Simulation summary

Calculations on Mn on Si's site in diamond cubic Si (Fd-3m) (charge -1, spin 2, about Cs symmetry, nucleus: Si with 3 Si at 2.33 to 2.36 Å and 1 Mn at 2.47 Å, 2.47 Å from the atom with the most spin) with r²SCAN on HSE06 geometries (remark: may be spin-contaminated; the isotropic part lacks core polarization) yield an A_iso(²⁹Si) of 38.8 MHz and an axial spin-dipolar term b of the ²⁹Si A-tensor (A∥ = a_iso + 2b) of 5.04 MHz.
With r²SCAN on HSE06 geometries, we obtain for As on Si's site next to interstitial O in 4H-SiC (P63mc) (4H polytype, charge 0, spin 1/2, on the quasi-cubic site of Si, about C1 symmetry, nucleus: Si with 1 O at 1.63 Å and 3 C at 1.85 to 1.87 Å, with the most spin) (remark: this charge is never the stable one; probably depends on the cell's size; the isotropic part lacks core polarization) an A_iso(²⁹Si) of -113 MHz and an axial spin-dipolar term b of the ²⁹Si A-tensor (A∥ = a_iso + 2b) of -20.2 MHz.
With PBEsol on HSE06 geometries, we obtain for manganese at the silicon position (MnSi) in beta-silicon nitride (charge -1, spin 2, about Cs symmetry, nucleus: Si with 4 N at 1.69 to 1.74 Å, 3.04 Å from the atom with the most spin) (remark: the isotropic part lacks core polarization) an A_iso(²⁹Si) of -6.67 MHz and an axial spin-dipolar term b of the ²⁹Si A-tensor (A∥ = a_iso + 2b) of -0.62 MHz.
With HSE, we obtain for P on Si's site next to interstitial H in alpha-quartz SiO2 (P3221) (charge -1, spin 1/2, about C1 symmetry, nucleus: Si with 4 O at 1.59 to 1.63 Å, 2.96 Å from the atom with the most spin) (remark: this charge is never the stable one; the isotropic part lacks core polarization) an A_iso(²⁹Si) of 6.29 MHz and an axial spin-dipolar term b of the ²⁹Si A-tensor (A∥ = a_iso + 2b) of -0.49 MHz.